{"compound": "Cd2SeTe", "space_group": "Pmc21", "system": "As incorporated on the Se sublattice (AsSe), 1 in every 8 substituted", "method": "r²SCAN", "energy of substitution [eV]": 2.10}
{"compound": "IrGe4", "space_group": "P3121", "system": "Bi substituting for Ge (site 2 of 3), 1 in 24", "method": "TM", "remark": "doubtful: it includes the strain energy of another functional's geometry", "energy of substitution [eV]": 0.77}